Calculated properties

DFT-LDA predicts that CoVTe4 (Cmmm, no. 65) has a mean density of states in a window of roughly ±0.2 eV centred on E_F of 0.999 states/eV per atom. r²SCAN predicts that Li2PbSiO4 (Pmmm, no. 47) has a mean density of states in a window of roughly ±0.2 eV centred on E_F of 0.071 states/eV per atom. GGA-PBEsol gives fcc Sb (Fm-3m) a mean density of states in a window of roughly ±0.2 eV centred on E_F of 0.693 states/eV per atom and a mean Fermi velocity ⟨v_F⟩ of 13.96 10⁵ m/s. GGA-PBEsol gives NiSi (Pmmn) (+1.2% biaxial strain in the (100) plane) a mean density of states in a window of roughly ±0.2 eV centred on E_F of 0.271 states/eV per atom, a mean Fermi velocity ⟨v_F⟩ of 5.737 10⁵ m/s, a ΔE vs. the undeformed cell of 1.972 meV/atom and an average in-plane normal stress (+ tensile, − compressive) of 2.211 GPa. PBE+U gives LiTi3O4 (Cmmm, no. 65) (under 5 GPa pressure) a mean density of states in a window of roughly ±0.2 eV centred on E_F of 0.359 states/eV per atom. r²SCAN gives a sheet of Ge2SSe3 a mean density of states in a window of roughly ±0.2 eV centred on E_F of 0.116 states/eV per atom. r²SCAN gives Zr2NiZnGe2 (Immm) a mean density of states in a window of roughly ±0.2 eV centred on E_F of 0.381 states/eV per atom. GGA-PBEsol predicts that Ir2NiCuAl4 (Cmmm, no. 65) has a mean density of states in a window of roughly ±0.2 eV centred on E_F of 0.300 states/eV per atom. WC predicts that Hf2WSiC4 (P3m1, no. 156) (under 6 GPa pressure) has a mean density of states in a window of roughly ±0.2 eV centred on E_F of 0.412 states/eV per atom. DFT-LDA gives TaWSe4 (P-6m2, no. 187) (+2% [11-20] uniaxial strain, lateral dimensions fixed) a mean density of states in a window of roughly ±0.2 eV centred on E_F of 0.439 states/eV per atom. r²SCAN predicts that Ni2GaAs (Pmn21) (+2% uniaxial strain along [010]) has a mean density of states in a window of roughly ±0.2 eV centred on E_F of 0.362 states/eV per atom. r²SCAN gives trichromium silicide (Cr3Si) (Fm-3m, no. 225) (remark: doubtful) a mean density of states in a window of roughly ±0.2 eV centred on E_F of 0.680 states/eV per atom, a mean Fermi velocity ⟨v_F⟩ of 2.399 10⁵ m/s, a spin polarization around the Fermi energy of -99.98 % and a largest local spin magnetic moment μ_spin of 2.315 Bohr magnetons.